According to r2SCAN meta-GGA, CeThO<sub>4</sub> (R-3m) has a theoretical E<sub>g</sub> of 2.19 eV.
At the r2SCAN meta-GGA level, Li<sub>2</sub>SiTeO<sub>6</sub> (R3) shows an incompressibility of 101 GPa.
According to r2SCAN meta-GGA, ScW (R-3m) has an E<sub>f</sub> of 0.20 eV per atom.
According to r2SCAN meta-GGA, HfNbCu<sub>2</sub> (Pccm) (without spin polarization) has a volume of 15.7 Å³/atom.
At the r2SCAN+rVV10 level, CuTiO<sub>2</sub>(TeO<sub>3</sub>) (P-1) shows a highest magnetic moment on any atom of 0.66 Bohr magnetons, a μ_0M_s of 0.00 T and an energy change from FM to the most stable non-FM ordering of -3 meV per magnetic atom.
At the r2SCAN+rVV10 level, Cu<sub>2</sub>SiO<sub>3</sub>(SeO<sub>3</sub>) (P-1) shows a net magnetic moment μ of 0.00 μB per atom.
According to r2SCAN+rVV10, Sc<sub>2</sub>SbS<sub>5</sub> (C2/m) has a net magnetic moment μ of 0.00 μB per atom.
At the r2SCAN+DMFT at 600 K with a fixed double counting level, Cr<sub>2</sub>Mn<sub>3</sub>H<sub>5</sub> (I4/mmm) (double counting: fixed, bands: r2scan, kelvin: 600) shows a proportion of states on the magnetic ions at the poorer edge of the DMFT band gap, defined as 0 if the gap is absent or set by a broad band of 0.00 %.
At the r2SCAN meta-GGA level, CrRu<sub>3</sub>Si<sub>2</sub> (P-3m1) shows a volume of 12.6 Å³/atom.
According to r2SCAN meta-GGA, a (0001)-oriented surface of Nb<sub>3</sub>V<sub>2</sub>Mn<sub>7</sub> (R3m) has a surface formation energy of 2.45 J m-2.
According to r2SCAN+U, Y<sub>2</sub>NiSiO<sub>6</sub> (C2/m) has a highest magnetic moment on any atom of 1.69 Bohr magnetons, a μ_0M_s of 0.00 T and an energy change from FM to the most stable non-FM ordering of -2 meV per magnetic atom.
At the r2SCAN meta-GGA level, IrB (P-6m2) shows an E<sub>f</sub> of -0.21 eV per atom.